Within r2SCAN+rVV10, an interstitial Fe atom (Fe_{i}) in ordered In0.875Al0.125P (space group F-43m) is found to have an Eb of one added Fe atom of -2.54 eV, a ΔV_rel(Fe_i) of 8.1 Å^3 and a change in total magnetic moment of the cell on adding one Fe atom of 2 μB.